First-principles data

According to r²SCAN, LaAg₅Ga₂ intermetallic (Immm) has a magnitude of C_Q(Ga) of 15.8 MHz and a highest ν_NQR(Ga) of 8.85 MHz.